Calculated properties

At the PET-MAD-S 1.6 (machine-learned potential) level, trigonal Te (space group P3221) (remark: doubtful: it includes the strain energy of another functional's geometry) shows an energy relative to the P3121 phase of -0.81 meV per atom.
At the BKS (force field) level, SiO2 (space group P6222) shows an energy relative to the P3121 phase of 11.43 meV per atom.
According to PBEsol, titanium oxide (TiO2) (space group P3_221, no. 154) has an energy relative to the P3121 phase of 0.00 meV per atom.
At the LDA (VWN) level, Se (space group C2/m, no. 12) (remark: doubtful: it includes the strain energy of another functional's geometry) shows an energy relative to the P3121 phase of 74.04 meV per atom.
According to PBE, mercury telluride (HgTe) (space group F-43m, no. 216) has an energy relative to the P3121 phase of -58.73 meV per atom.
According to PET-MAD-S 1.6 (machine-learned potential), beta-quartz-type BeF2 has an energy relative to the P3121 phase of 8.63 meV per atom.